With rVV10, we obtain for La2SnI2 (P-3m1) a computed smallest valence-to-conduction band gap at the same k-point of 0.293 eV. Calculations on a (001)-cut slab of BaCaSn (thickness ≈ 10 Å, Sr substituted for the outermost Ba) with HSE06 hybrid DFT yield a valence band maximum below the vacuum level of 2.82 eV.